- ordered HgS0.75Te0.25 in P-4m2: GGA-PBEsol elastic stiffness coefficient c44 15.23 GPa, Hill-averaged Poisson ratio 0.390, longitudinal sound velocity v_l (polycrystalline) 3.044 km s⁻¹, transverse sound velocity v_t of the polycrystalline aggregate 1.295 km s⁻¹, θ_D^el 144.4 K
- CsAcF4 in P4/mmm: SevenNet-l3i5 (machine-learned potential) elastic stiffness coefficient c44 13.40 GPa, Hill-averaged Poisson ratio 0.292, longitudinal sound velocity v_l (polycrystalline) 3.633 km s⁻¹, transverse sound velocity v_t of the polycrystalline aggregate 1.970 km s⁻¹, θ_D^el 235.3 K
- ordered Na0.5Li0.5O in P63/mmc: SevenNet-0 (machine-learned potential) elastic stiffness coefficient c44 19.67 GPa, Hill-averaged Poisson ratio 0.276, longitudinal sound velocity v_l (polycrystalline) 5.698 km s⁻¹, transverse sound velocity v_t of the polycrystalline aggregate 3.170 km s⁻¹, θ_D^el 476.4 K
- GaSnSb in P-3m1: HSE06 elastic stiffness coefficient c44 27.06 GPa, Hill-averaged Poisson ratio 0.243, empirically predicted hardness H_V 4.395 GPa, longitudinal sound velocity v_l (polycrystalline) 3.957 km s⁻¹, transverse sound velocity v_t of the polycrystalline aggregate 2.305 km s⁻¹, θ_D^el 241.4 K
- YZrCu2Ge2 in P-6m2: PET-MAD-S 1.6 (machine-learned potential) elastic stiffness coefficient c44 64.86 GPa, Hill-averaged Poisson ratio 0.279, longitudinal sound velocity v_l (polycrystalline) 5.244 km s⁻¹, transverse sound velocity v_t of the polycrystalline aggregate 2.902 km s⁻¹, θ_D^el 367.7 K
- MgZrRhZn in F-43m: LDA elastic stiffness coefficient c44 62.04 GPa, Hill-averaged Poisson ratio 0.353, longitudinal sound velocity v_l (polycrystalline) 5.141 km s⁻¹, transverse sound velocity v_t of the polycrystalline aggregate 2.450 km s⁻¹, θ_D^el 324.8 K
- AlTaGe in P4/nmm: PET-OMAD-S (machine-learned potential) elastic stiffness coefficient c44 67.99 GPa, Hill-averaged Poisson ratio 0.352
- ordered Hg0.2Cd0.6Zn0.2Te in R3m: PET-OMat-S (machine-learned potential) elastic stiffness coefficient c44 12.97 GPa, Hill-averaged Poisson ratio 0.318, longitudinal sound velocity v_l (polycrystalline) 3.041 km s⁻¹, transverse sound velocity v_t of the polycrystalline aggregate 1.571 km s⁻¹, θ_D^el 159.9 K
- TaPd6Al in P4/mmm: PET-OMat-S (machine-learned potential) elastic stiffness coefficient c44 96.21 GPa, Hill-averaged Poisson ratio 0.295, longitudinal sound velocity v_l (polycrystalline) 4.908 km s⁻¹, transverse sound velocity v_t of the polycrystalline aggregate 2.645 km s⁻¹, θ_D^el 354.7 K
- NiGaP in F-43m: r²SCAN elastic stiffness coefficient c44 41.49 GPa, Hill-averaged Poisson ratio 0.393, longitudinal sound velocity v_l (polycrystalline) 5.271 km s⁻¹, transverse sound velocity v_t of the polycrystalline aggregate 2.215 km s⁻¹, θ_D^el 310.2 K
- SrPb2SnO in P4/mmm: GGA-PBEsol elastic stiffness coefficient c44 28.29 GPa, Hill-averaged Poisson ratio 0.272, longitudinal sound velocity v_l (polycrystalline) 3.404 km s⁻¹, transverse sound velocity v_t of the polycrystalline aggregate 1.907 km s⁻¹, θ_D^el 216.2 K
- Cu2Si in P4/nmm: PET-OMat-S (machine-learned potential) elastic stiffness coefficient c44 15.33 GPa, Hill-averaged Poisson ratio 0.380, longitudinal sound velocity v_l (polycrystalline) 5.015 km s⁻¹, transverse sound velocity v_t of the polycrystalline aggregate 2.209 km s⁻¹, θ_D^el 316.5 K